r2SCAN + harmonic transition-state theory run on tungsten semicarbide (W2C) (P-31m, #162), oxygen diffusing interstitially, transport along [001], the axis of lowest mobility (remark: not checked against measurements; most of the impurity would be trapped at vacancies, so a measured diffusivity would be lower) finished: log10 of the diffusivity in m²/s (100 °C) = -33.9, log10 of the diffusivity in m²/s (400 °C) = -21.7, log10 of the diffusivity in m²/s (800 °C) = -16.1, activation energy of diffusion (Arrhenius slope at 400 °C) = 2.02 eV, log10 of the diffusion prefactor D0 in m²/s (400 °C) = -6.6
r2SCAN+rVV10 + harmonic transition-state theory on rescaled r2SCAN geometries and vibrations run on tantalum mononitride (TaN) (P-62m, #189), phosphorus diffusing interstitially, P on the N site with that atom kicked out in the ground state, along the fastest diffusion direction, [001] (remark: not checked against measurements; the small cell strains the interstitial, raising its energy; the small cell strains the saddle, raising its energy; one saddle of the network is mostly a move of host atoms, with an assumed prefactor; a lower path may have been missed; most of the impurity would be trapped at vacancies, so a measured diffusivity would be lower) finished: log10 of the diffusivity in m²/s (100 °C) = -72.3, log10 of the diffusivity in m²/s (400 °C) = -43.4, log10 of the diffusivity in m²/s (800 °C) = -30.0, activation energy of diffusion (Arrhenius slope at 400 °C) = 4.80 eV, log10 of the diffusion prefactor D0 in m²/s (400 °C) = -7.4